Ga vacancy with added 2 H near the interface of Al2O3 on As-terminated In0.5Ga0.5As(001), 5.4 Å into the In0.5Ga0.5As from interface 1, the upper As-terminated (001) face of In0.5Ga0.5As against Al2O3 by HSE06 (remark: one site in one model; shallow levels aren't counted) → equilibrium trap charge state with the Fermi level at Ev of In0.5Ga0.5As 1 e, stable charge state at the CBM of In0.5Ga0.5As -1 e